crystal & space group & case & theory & remark & result \\
\hline
VSi2 & P6222 & H trapped at a vacancy of Si, H next to 2 V and 1 Si & PBEsol on rescaled r2SCAN geometries & not checked against measurements & E$_b$ of interstitial H to the vacancy (no ZPE, E$_b$ > 0 for attraction) 1.01 eV; H–vacancy binding energy (relative to interstitial H, positive for attraction, with r2SCAN ZPE correction) 1.07 eV \\
trimolybdenum silicide & Pm$\bar{3}$n & unsupported nanowire of diameter 0.55 nm with its axis along [100], made, 8 atoms per repeat, as Mo6Si2, 300 K, current along the wire & r2SCAN meta-GGA & not checked against measurements; magnetic here, unlike the bulk, perhaps spuriously & G$_{ball}$ 1.65 G₀; Sharvin conductance per unit area 0.535 ×10¹⁵ S/m²; specific ballistic conductance (G/A) divided by its bulk value 0.648; relative conductivity σ/σ$_{bulk}$ (constant-τ approximation, same τ for both) 0.644; majority-spin fraction of the ballistic conductance 40 % \\
IGZO & P2/m & Au-for-Ga substitution (Au$_{\mathrm{Ga}}$), Ga and Zn ordered in rows, charge +1, spin 1/2, about Cs symmetry, nucleus: Au with 5 O at 1.98 to 2.24 Å, part of the defect, 2.24 Å from the atom with the most spin & HSE06 hybrid DFT & transition-metal guests' couplings missed their lab check; the orbital term is left out, and may be large & A(¹⁹⁷Au) principal value (smallest in magnitude) 1.04 MHz; middle-magnitude ¹⁹⁷Au hyperfine A-tensor eigenvalue -31.8 MHz; ¹⁹⁷Au principal hyperfine coupling constant of largest magnitude -44.0 MHz; core-polarization part of the isotropic ¹⁹⁷Au hyperfine coupling -37.4 MHz \\
an extra Au atom in amorphous Ti42C17N41 & - & relaxed from the largest voids, mean over sites & r2SCAN meta-GGA & a learned potential made the glass & net atomic charge of Au at its resting site from Bader analysis -0.24 e; Au Bader volume at the local minimum 22.2 Å^3; magnetic moment on Au at its relaxed site 0.0 μ_B; nearest-neighbour distance from Au at its equilibrium position 2.21 angstrom \\
gaseous Ga(NEt2)3 & - & name: tris(diethylamido)gallium & ωB97X-D3(BJ) & - & r(Ga-N) (center to ligand) 1.834 angstrom; smallest angle between two Ga–N bonds at the same Ga atom 115 deg; ∠(N–Ga–N)_max 124 deg \\
bare GaN(10-10) & - & etch step COF2(g) → COF (on 1 Ga and 1 N) + F (on 1 Ga) (COF2 breaking its C-F bond), 0.99 nm² cell & r2SCAN+rVV10 & - & ΔZPE of reaction, from isolated reactants to product 0.04 eV \\
gas-phase electron-impact dissociative ionization e + CuCl(C$_2$H$_4$) → Cu(C$_2$H$_4$)⁺ + Cl + 2e & - & - & r2SCAN-D4//ωB97X-D3(BJ) & not checked against measurements & 0 K thermochemical limit for the reaction 11.43 eV \\
GaMe3 adsorbed on Si0.5Ge0.5(100)-(2×1), with one Cl on each dimer atom & - & coverage 0.82 per nm², intact & HSE06-D3//r2SCAN+rVV10 & not checked against measurements; one random arrangement of the alloy; at best metastable, as a reacted form is lower in r2SCAN+rVV10 & E$_{ad}$ (negative values indicate attraction to the surface) -0.43 eV \\
Al(N(CH$_3$)$_2$)F/NiAl(110) (Al/Ni termination) & - & - & r2SCAN+rVV10//rev-vdW-DF2 & the same calculation in rev-vdW-DF2 missed its lab check & formation energy relative to Al(s), CH$_4$(g), NH$_3$(g), HF(g) and H$_2$(g) -1.49 eV \\
the third transition state in the aqueous cleavage of the Si-Si bond of Si(OH)3-SiH3 (a cluster model of silicon) by OH⁻ & - & 3 further explicit waters, etchant at 1 mol/L, associative path; at this point: H transfer & ωB97M-V/SMD//B3LYP-D4 & - & IAO charge on the central Si atom 1.91 e; partial charge on the leaving silicon from intrinsic atomic orbital analysis -0.05 e \\
bare Cu(111) surface relative to amorphous SiO$_2$ with 4.1 OH nm⁻² & - & initial uptake of tetrakis(dimethylamido)hafnium after the inhibitor pivalic acid (100 Pa; a full layer wherever it stays), precursor at 10 Pa & transition-state theory on r2SCAN+rVV10 (no better than guessing on published processes) & this method missed its lab check on sticking probabilities; first steps on ideal surfaces, not a film's selectivity; one patch of a glass that a learned potential made; the slab has a lower form; this approach missed its lab check on selectivity; uptake on Cu(111) is rough; uptake on SiO2 may be too high & log10 uptake rate on Cu(111) minus log10 uptake rate on SiO$_2$ at 150 °C -11.7; log10 uptake rate on Cu(111) minus log10 uptake rate on SiO$_2$ at 250 °C -9.0 \\
removal of GeH$_3$ from gaseous Ta(GeH$_3$)Cl$_4$ to leave TaCl$_4$ & - & - & r2SCAN-D4//ωB97X-D3(BJ) & not checked against measurements & bond dissociation energy D_0 1.79 eV \\
bare Si(100) slab with p(2×2) dimer buckling & - & O atom (in C2H5O; bonded to C, and to Si of the surface) of reacted Si(OEt)4 (split into C6H15O3Si (on Si) and C2H5O (on Si)), coverage 0.85 per nm² & r2SCAN+rVV10 & other products may be lower & d(O–C) 1.42 angstrom; length of the O-Si bond to the substrate 1.67 angstrom; height h above the top non-H atom of the adsorbate-free slab 1.2 angstrom \\
tantalum monocarbide & Fm$\bar{3}$m & (100) cleavage, cut between atomic planes 2.23 Å apart, with Ta and C outermost on both sides & r2SCAN meta-GGA & not checked against measurements & work of cleavage into two relaxed (1×1) surfaces 3.32 J m-2; unrelaxed work of separation (both surfaces combined) 4.24 J m-2; σ$_{max}$ of the rigid traction–separation curve 37.0 GPa; opening displacement at peak traction 0.39 angstrom; unrelaxed cleavage energy per broken bond 1.32 eV \\
dimolybdenum nitride & I4$_1$/amd & random distribution of C on the N sublattice, 3.1 per 100 lattice sites, or 9% of the N sites & DFT (PBEsol) & the perfect host distorts too; even the perfect host changes shape in PBEsol, so it may not keep this structure & g(E$_F$), electronic density of states per atom at the Fermi level 0.50 states/(eV atom) \\
wurtzite AlN with B on 8.33% of the cation sites & - & (0001) film at +2% biaxial strain, one quasi-random Al44B4N48 cell, single domain & r2SCAN+rVV10 & not checked against measurements & elastic modulus C11 381 GPa; elastic modulus C12 114 GPa; elastic modulus C13 111 GPa; elastic modulus C33 338 GPa; elastic modulus C44 133 GPa \\